formula, symmetry, method, remark, result
Sc3RbK2Se6, Cm, DFT-PBEsol, -, formation energy -1.61 eV per atom
ScCaS2, P4/mmm, LDA+SOC, -, density of states within about 0.2 eV of the Fermi level 0.370 states/eV per atom; mean Fermi velocity 6.019 10⁵ m/s
SrBaCl4, P4/mmm, r2SCAN50, doubtful: it includes the strain energy of another functional's geometry, energy of mixing from SrCl2 and BaCl2 in the Fm-3m structure 8.285 meV/atom
ScCuAg, I4mm, PET-OMat-S (machine-learned potential), -, volume 17.1 Å³ per atom